{"compound": "BaSrZrTiO6", "space_group": "Pmm2", "system": "-1.6% uniaxial deformation along [001]", "method": "vdW-DF-cx", "calculated min. direct gap [eV]": 2.368}